First-principles data

P-6m2 GaSe(0001) on P63mc BeO(11-20) | r2SCAN+rVV10 with HSE06 band edges | valence offset (film less substrate): 3.08 eV | conduction offset (film less substrate): -4.73 eV
cubic RbMnF<sub>3</sub>(100)/rock-salt MgO(100) heterostructure | r2SCAN+rVV10 with HSE06 band edges | valence offset (film less substrate): 0.00887 eV | conduction offset (film less substrate): -1.20 eV
cubic PbS(100)/SiO<sub>2</sub>(001) (I-42d) heterostructure | r2SCAN+rVV10 with HSE06 band edges | valence offset (film less substrate): 4.09 eV | conduction offset (film less substrate): -3.30 eV
cubic Na<sub>2</sub>S(110)/tetragonal CuInS<sub>2</sub>(110) heterostructure | r2SCAN+rVV10 with HSE06 band edges | valence offset (film less substrate): -1.12 eV | conduction offset (film less substrate): 1.28 eV
P4/nmm PbBrF(001) on I4/mmm Ca4Sb2O(001) | r2SCAN+rVV10 with HSE06 band edges | valence offset (film less substrate): -2.94 eV | conduction offset (film less substrate): -1.04 eV
I-4 BAsO4(100) on F-43m GaAs(110) | r2SCAN+rVV10 with HSE06 band edges | valence offset (film less substrate): -4.14 eV | conduction offset (film less substrate): 1.30 eV
orthorhombic LaFeO<sub>3</sub>(100)/zinc-blende BeTe(110) heterostructure | r2SCAN+rVV10 with HSE06 band edges | valence offset (film less substrate): -2.76 eV | conduction offset (film less substrate): -1.48 eV
tetragonal InGaAs<sub>2</sub>(100) [zincblende (110)]/rhombohedral Ba<sub>2</sub>PCl(10-14) heterostructure | r2SCAN+rVV10 with HSE06 band edges | valence offset (film less substrate): -0.0154 eV | conduction offset (film less substrate): -1.27 eV